DFT results

tetragonal BaCu₄VO(PO₄)₄ [P42₁2]
functional: r²SCAN+U
electric field gradient Vzz at P: 2.05 ×10²¹ V/m²
P quadrupolar asymmetry parameter ηQ: 0.35

Nb12IrSn3 [Pmmm]
functional: DFT-r2SCAN
average Bader charge of Nb: 0.43 e
average Bader charge of Ir: -2.12 e
average Bader charge of Sn: -1.00 e

rhombohedral Pd₃Te₈ [R-3]
functional: r²SCAN+rVV10
stiffness coefficient c15: -3.5 GPa

monoclinic Co₃Ir₂Pt₂ [C2/m]
functional: DFT-r2SCAN
bulk modulus B: 250 GPa

trigonal Rb₂PbSnBi₂ [P3m1]
functional: r²SCAN+rVV10
electron effective mass m*: 0.35 m₀

monoclinic RaP₂ [P2₁/c]
functional: r²SCAN+rVV10
mean Ra Bader volume: 31.1 Å³
mean P Bader volume: 26.8 Å³

ZnC4N6 [Pnma]
functional: r²SCAN+rVV10
electron effective mass m*: 1.70 m₀

orthorhombic Pt₃Cu₂Au [Fddd]
functional: DFT-r2SCAN
average Bader charge of Pt: -0.23 e
average Bader charge of Cu: 0.42 e
average Bader charge of Au: -0.17 e